[HSE] Si, Te_Si-Au_Si, charge 0, spin 1/2, about Cs symmetry, nucleus: Si with 4 Si at 2.36 to 2.37 Å, 3.81 Å from the atom with the most spin, mean of 2 alike (remark: the isotropic part lacks core polarization): weakest principal silicon-29 hyperfine coupling = -17.5 MHz, intermediate-magnitude principal value of the ²⁹Si hyperfine tensor = -19.1 MHz, largest-magnitude principal value of the ²⁹Si hyperfine tensor = -30.1 MHz